{"compound": "adsorbed SiCl4 on ZrSi2(021) (axes c < a < b) with Si termination", "method": "rev-vdW-DF2", "zero-point energy change on adsorption [eV]": 0.02, "net Bader charge on the adsorbate [e]": -0.06, "work function change on adsorption (one adsorbate per 0.92 nm²) [eV]": -0.12, "highest harmonic wavenumber of the adsorbate [cm-1]": 593}
{"compound": "Al(CH3CH(CH2)CH3)2Cl adsorbed on Al/Cu-terminated η2-CuAl(001) (axes b < c < a)", "method": "rev-vdW-DF2", "zero-point energy change on adsorption [eV]": -0.05, "net Bader charge on the adsorbate [e]": -0.40, "work function change on adsorption (one adsorbate per 1.48 nm²) [eV]": -0.06, "highest harmonic wavenumber of the adsorbate [cm-1]": 3005}
{"compound": "N2 adsorbed on Al-terminated D023-ZrAl3(110)", "method": "rev-vdW-DF2", "zero-point energy change on adsorption [eV]": 0.04, "net Bader charge on the adsorbate [e]": -2.75, "work function change on adsorption (one adsorbate per 1.47 nm²) [eV]": 0.11, "highest harmonic wavenumber of the adsorbate [cm-1]": 754}
{"compound": "SiBrI3 on the Si-terminated (021) facet of TiSi2 in the C49 structure (axis convention a < c < b)", "method": "rev-vdW-DF2", "remark": "some starts fell apart, so it may be short-lived", "zero-point energy change on adsorption [eV]": 0.01, "net Bader charge on the adsorbate [e]": -0.03, "work function change on adsorption (one adsorbate per 1.36 nm²) [eV]": -0.10, "highest harmonic wavenumber of the adsorbate [cm-1]": 436}
{"compound": "Rh(100) with adsorbed CH2CHCCH", "method": "rev-vdW-DF2", "zero-point energy change on adsorption [eV]": 0, "net Bader charge on the adsorbate [e]": -0.44, "work function change on adsorption (one adsorbate per 1.16 nm²) [eV]": -0.49, "highest harmonic wavenumber of the adsorbate [cm-1]": 3009}